Simulation summary

A neutral Co vacancy (next to 5 Co, 4 Mo and 3 W) in NbW2Mo3Co7 in R3m (52-atom cell, from the pure elements) was studied in PBEsol, where its formation energy E_f equals 2.6 eV.

A neutral V_Mo center in MoRu₄Al₃ in I4/mmm, tetragonal (32-atom cell, from the pure elements) was studied in r²SCAN+SOC (remark: doubtful), where its formation energy E_f equals 4.1 eV.

Within PBEsol, a neutral V_Mg center (next to 4 Te) in Mg₂Zn₂STe₃ in Pm, monoclinic (32-atom cell, from the pure elements) (remark: doubtful) is found to have a formation energy E_f of 3.2 eV.

Within TPSS, a neutral Cd vacancy in cubic CdO2 in Pa-3 (24-atom cell, Cd-rich) (remark: doubtful: it includes the strain energy of another functional's geometry) is found to have a formation energy E_f of 3.2 eV.

Within PBEsol, a neutral In vacancy (site 1 of 4) in BaMg4In8 in C2/m (26-atom cell, from the pure elements) is found to have a formation energy E_f of 0.9 eV.

Within PBEsol, a neutral As vacancy (site 1 of 3) in La4As3Se in P2/c (32-atom cell, from the pure elements) is found to have a formation energy E_f of 3.8 eV.

Within r2SCAN, a neutral V_Sb center (8-fold site) in La₄Sb₃O₄ in C2, monoclinic (33-atom cell, from the pure elements) is found to have a formation energy E_f of 0.5 eV.

Within HSE06, a neutral V_Al center (site 2 of 3) in Ni₂AgAl₃ in P3m1, trigonal (24-atom cell, from the pure elements) (remark: doubtful: it includes the strain energy of another functional's geometry) is found to have a formation energy E_f of 1.9 eV.

Within r²SCAN+SOC, a neutral V_Mg center in MgGa₃ in I4/mmm, tetragonal (36-atom cell, Mg-rich) (remark: doubtful: it includes the strain energy of another functional's geometry) is found to have a formation energy E_f of 0.6 eV.

A neutral V_Cu center in LiCu₃TiTe₄ in P4̄3m, cubic (36-atom cell, from the pure elements) was studied in r2SCAN (remark: doubtful), where its formation energy E_f equals 0.8 eV.

A neutral Hᵢ center in CoTcCl₆ in P3̄1m, trigonal (24-atom cell, from the pure elements) was studied in r²SCAN+rVV10 (remark: doubtful), where its formation energy E_f equals 0.7 eV.

Within MACE-MPA-0 (machine-learned potential), a neutral V_Li center in double perovskite Ba₂LiOsO₆ (40-atom cell, from the pure elements) is found to have a formation energy E_f of 3.4 eV.

A neutral Cr vacancy in TiCrC in R3m (36-atom cell, from the pure elements) was studied in PBEsol, where its formation energy E_f equals 2.5 eV.

A neutral V_Ba center (next to 12 Ba and 2 Mg) in Ba₈Mg in I4/mmm, tetragonal (27-atom cell, Mg-rich) was studied in PBEsol, where its formation energy E_f equals 1.1 eV.

A neutral V_Hg center (site 1 of 2) in Cd₃Hg₂Te₅ in Cm, monoclinic (30-atom cell, from the pure elements) was studied in HSE06 (remark: doubtful: it includes the strain energy of another functional's geometry), where its formation energy E_f equals 2.7 eV.

Within PET-OMat-S (machine-learned potential), a neutral V_La center (site 4 of 4) in La₉ScSn₂ in P4/mmm, tetragonal (24-atom cell, from the pure elements) is found to have a formation energy E_f of 1.2 eV.

Within SevenNet-0 (machine-learned potential), a neutral Fe_Ga center in Cr₂FeGaN in P4/mmm, tetragonal (30-atom cell, from the pure elements) is found to have a formation energy E_f of -0.1 eV.

Within HSE06, a neutral Bi_Na center (site 2 of 2) in Na₄Ag₂SbBi in Amm2, orthorhombic (32-atom cell, from the pure elements) (remark: doubtful: it includes the strain energy of another functional's geometry) is found to have a formation energy E_f of 1.5 eV.

Within r²SCAN+rVV10, a neutral V_Cr center in CrAlF₆ in P3̄1c, trigonal (48-atom cell, from the pure elements) is found to have a formation energy E_f of 13.9 eV.

Within SOGGA, a neutral Caᵢ center in Ca₂CoPt₃Si₄ in P4̄m2, tetragonal (30-atom cell, from the pure elements) (remark: doubtful: it includes the strain energy of another functional's geometry) is found to have a formation energy E_f of 2.5 eV.

A neutral Vac_V center in TiVO₃ in R32, rhombohedral (40-atom cell, from the pure elements) was studied in TM (remark: doubtful: it includes the strain energy of another functional's geometry), where its formation energy E_f equals 1.9 eV.

A neutral V_Al center (13-fold site) in Co₃CuAl₄ in P4/mmm, tetragonal (32-atom cell, from the pure elements) was studied in PBEsol, where its formation energy E_f equals 2.5 eV.

A neutral Ga-on-In antisite (site 2 of 2) in In2Ga3N5 in Cm (30-atom cell, from the pure elements) was studied in PBEsol (remark: doubtful: it relaxed to a cell whose proportions differ from the given one's by over 8%), where its formation energy E_f equals -1.5 eV.

Within HSE06, a neutral Pb_Ba center in BaPbO₃ in Imma, orthorhombic (30-atom cell, from the pure elements) (remark: doubtful: it includes the strain energy of another functional's geometry) is found to have a formation energy E_f of 4.4 eV.